Calculated properties

## alpha-Si$_3$N$_4$, Al$_{\mathrm{Si}}$ (site 1 of 2), 1 in 12
DFT (PBE) results
remark: doubtful
total spin magnetic moment of the cell: 0.499 μ_B
maximum site-projected spin moment: 0.104 μ_B

## CaMgS$_2$ (R$\bar{3}$m), Ga$_{\mathrm{Mg}}$, 1 in 7
DFT (PBE) results
total spin magnetic moment of the cell: 1 μ_B
maximum site-projected spin moment: 0.442 μ_B

## Bi5SbTe9 (Cm), neutral Bi-on-Te antisite (site 3 of 6), 30-atom cell
DFT (PBE) results
remark: doubtful
total spin magnetic moment of the cell: 0.474 μ_B
maximum site-projected spin moment: 0.040 μ_B

## Al5P4As (Cm), neutral P vacancy (site 1 of 2), 30-atom cell
DFT (PBE) results
total spin magnetic moment of the cell: 1 μ_B
maximum site-projected spin moment: 0.057 μ_B

## ScGaAl$_2$N$_4$ (Pm), V$_{\mathrm{N}}^{0}$ (next to 1 Al, 2 Ga and 1 Sc), 32-atom cell
DFT (PBEsol) results
total spin magnetic moment of the cell: 0.923 μ_B
maximum site-projected spin moment: 0.076 μ_B

## ZrSnS$_4$ (P3m1), Ga$_{\mathrm{Sn}}$, 1 in 4
r2SCAN+D3(BJ) results
remark: doubtful: the moment doesn't fit the electron count, so bands are partly filled on this k-mesh
total spin magnetic moment of the cell: 0.564 μ_B
maximum site-projected spin moment: 0.057 μ_B

## half-Heusler YNiSb, Ni$_{\mathrm{Sb}}^{0}$, 24-atom cell
DFT (PBEsol) results
remark: doubtful
total spin magnetic moment of the cell: 0.083 μ_B
maximum site-projected spin moment: 0.043 μ_B

## Hf2Ti2VN5 (I4mm), C substituting for N (next to 4 Hf and 2 Ti), 20% C
LAK results
remark: doubtful
total spin magnetic moment of the cell: 0.000 μ_B
maximum site-projected spin moment: 0.000 μ_B

## HfGeSi$_2$O$_8$ (C2), V$_{\mathrm{Si}}^{0}$ (site 1 of 2), 24-atom cell
BLYP results
total spin magnetic moment of the cell: 4 μ_B
maximum site-projected spin moment: 0.693 μ_B

## Mo$_4$S$_5$Se$_3$ (P3m1), Fe$_{\mathrm{Mo}}$ (site 3 of 4), 1 in 12
PBE+D3(BJ) results
total spin magnetic moment of the cell: 1.998 μ_B
maximum site-projected spin moment: 1.260 μ_B

## YScAl$_4$N$_6$ (Cm), C$_{\mathrm{N}}$ (next to 2 Al), 16.7% C
DFT (PBE) results
total spin magnetic moment of the cell: 1 μ_B
maximum site-projected spin moment: 0.325 μ_B

## Sn$_2$Si$_3$GeN$_8$ (Pm), V$_{\mathrm{N}}^{0}$ (site 3 of 8), 28-atom cell
AM05 results
remark: doubtful
total spin magnetic moment of the cell: 0.499 μ_B
maximum site-projected spin moment: 0.116 μ_B

## GeSi$_3$O$_8$ (C2/m), Ag$_{\mathrm{Si}}$ (site 2 of 2), 1 in 9
r2SCAN+rVV10 results
total spin magnetic moment of the cell: 1 μ_B
maximum site-projected spin moment: 0.384 μ_B

## WSSe (P$\bar{6}$m2), Bi$_{\mathrm{Se}}$, 1 in 8
r2SCAN+D3(BJ) results
remark: doubtful: the moment doesn't fit the electron count, so bands are partly filled on this k-mesh
total spin magnetic moment of the cell: 0.769 μ_B
maximum site-projected spin moment: 0.093 μ_B

## K$_2$TaNbO$_6$ (P4/mmm), V$_{\mathrm{K}}^{0}$, 30-atom cell
DFT (PBEsol) results
remark: doubtful
total spin magnetic moment of the cell: 0.365 μ_B
maximum site-projected spin moment: 0.025 μ_B

## TiSiC$_2$ (P6$_3$mc), V$_{\mathrm{C}}^{0}$ (next to 1 Si and 3 Ti), 32-atom cell
DFT (PBE) results
remark: doubtful: the moment doesn't fit the electron count, so bands are partly filled on this k-mesh
total spin magnetic moment of the cell: 1.123 μ_B
maximum site-projected spin moment: 0.228 μ_B

## MgScGaO$_4$ (R3m), Pb$_{\mathrm{Ga}}$, 1 in 4
DFT (PBE) results
remark: doubtful: the moment doesn't fit the electron count, so bands are partly filled on this k-mesh
total spin magnetic moment of the cell: 0.797 μ_B
maximum site-projected spin moment: 0.360 μ_B

## SiSe$_2$ (P2$_1$/c), Cl$_{\mathrm{Se}}$ (site 1 of 4), 3.12% Cl
r2SCAN+D3(BJ) results
total spin magnetic moment of the cell: 1.001 μ_B
maximum site-projected spin moment: 0.255 μ_B

## Na$_2$AuAs (Cmcm), V$_{\mathrm{Au}}^{0}$, 32-atom cell
AM05 results
remark: doubtful
total spin magnetic moment of the cell: 0.297 μ_B
maximum site-projected spin moment: 0.046 μ_B

## InGaCuO$_4$ (R3m), V$_{\mathrm{In}}^{0}$, 28-atom cell
HSEsol results
total spin magnetic moment of the cell: 1 μ_B
maximum site-projected spin moment: 0.710 μ_B

## MgSc2GeO6 (P21/c), N substituting for O (site 1 of 3), 1 in 24
r2SCAN+D3(BJ) results
total spin magnetic moment of the cell: 1 μ_B
maximum site-projected spin moment: 0.608 μ_B

## Al2O3 (R-3), P substituting for O, 1 in 24
mBJ results
total spin magnetic moment of the cell: 1 μ_B
maximum site-projected spin moment: 0.431 μ_B

## Li$_2$CN$_2$ (I4/mmm), Si$_{\mathrm{N}}$, 1 in 18
DFT-LDA results
total spin magnetic moment of the cell: 1 μ_B
maximum site-projected spin moment: 0.485 μ_B

## InN, C$_{\mathrm{N}}$, 1 in 18
r2SCAN meta-GGA results
remark: doubtful: the moment doesn't fit the electron count, so bands are partly filled on this k-mesh
total spin magnetic moment of the cell: 0.850 μ_B
maximum site-projected spin moment: 0.179 μ_B